- Na₂B₂S₇ (space group C2/c): r2SCAN with spin–orbit coupling r2SCAN band gap with spin-orbit coupling 2.70 eV
- K2PbZn2Se4 (space group C2/m): r2SCAN with spin–orbit coupling r2SCAN band gap with spin-orbit coupling 1.47 eV